Computed values

| compound | symmetry | case | functional | remark | result |
|---|---|---|---|---|---|
| Ni4Si3V | Cmm2 | - | OFR2 | - | D(E) averaged from about 0.2 eV below to about 0.2 eV above EF 0.702 states/eV per atom |
| C8H7BrO2Ru | P-1 | - | rVV10 | doubtful | conduction-band effective mass 2.23 mₑ |
| Al2NiRu4W | R-3m | +2.4% biaxial strain parallel to (10-10), zero out-of-plane strain | r2SCAN | - | D(E) averaged from about 0.2 eV below to about 0.2 eV above EF 0.687 states/eV per atom; ⟨σ∥⟩ (tension positive) 12.70 GPa |
| AlCFeSc2 | P4/mmm | - | HSE06 | without LO-TO splitting | highest phonon wavenumber at q = 0 (without LO–TO splitting) 763 1/cm |
| Cu3MoNi3Ru | Amm2 | - | SevenNet-0 (machine-learned potential) | - | enthalpy of formation 0.1 eV atom⁻¹ |
| CoNiPd2 | I4/mmm | - | PBEsol | - | μ_orb of the most magnetic element 0.108 μB; Voigt–Reuss–Hill shear modulus 94.80 GPa; modulus of elasticity (Hill average) 247.5 GPa; elastic stiffness constant C11 294.3 GPa; elastic stiffness constant C12 164.4 GPa; elastic stiffness constant C13 176.9 GPa |
| AlCo4Fe2Si | P4/nmm | cell parameters taken from Fe2Co4AlGa | PBEsol | - | D(E) averaged from about 0.4 eV below to about 0.4 eV above EF 0.826 states/eV per atom; spin polarization P close to the Fermi level -52.94 %; max. atomic spin moment ms 2.765 μB |
| O8Pb2Sn3 | C2/m | cell parameters taken from Ca2Sn3O8 | SevenNet-l3i5 (machine-learned potential) | - | Voigt–Reuss–Hill shear modulus 24.36 GPa; modulus of elasticity (Hill average) 69.07 GPa; VRH Poisson's ratio 0.418; polycrystalline longitudinal elastic wave velocity vl 4.651 km s⁻¹; speed of sound (shear waves, polycrystal) 1.748 km s⁻¹; Debye temperature (elastic) 242.7 K |
| Nb3Ni4Ru5 | Pmmm | biaxially strained by -2% in the (100) plane | r2SCAN | - | longest center-to-vertex distance in the Nb coordination polyhedron 2.699 Å; strain along the (100) plane normal 2.075 % |
| Cs3RbSe2 | I-42d | - | SevenNet-0+D3(BJ) (machine-learned potential) | - | enthalpy of formation -1.1 eV atom⁻¹ |
| SiSnTe3 | P-31m | +1.5% biaxial strain parallel to (0001), zero out-of-plane strain | optB88-vdW | - | theoretical band gap 0.0 eV |
| Li2MoNaO4 | I-42m | - | LAK | - | net magnetization 0.1 μB per atom |
| Cu2RhSc4Sn | R-3m | - | PET-OMat-S (machine-learned potential) | - | cell volume per atom 19 Å³ per atom |
| AgAu2Cu2Sn2 | C2/m | - | PBEsol | doubtful | D(E) averaged from about 0.2 eV below to about 0.2 eV above EF 0.328 states/eV per atom |
| Cd3SnTe4 | Pm-3m | strained +1.5% in shear between [110] and [001] | r2SCAN | - | D(E) averaged from about 0.2 eV below to about 0.2 eV above EF 0.174 states/eV per atom; total energy per atom referenced to zero strain 0.431 meV atom⁻¹; shear stress 0.316 GPa |
| BaLa2Se3 | P-3m1 | - | PBEsol | - | lattice parameter a 4.338 Å; c 10.82 Å; volumetric mass density 6.139 g/cm3; avg. NN distance rNN 3.055 Å |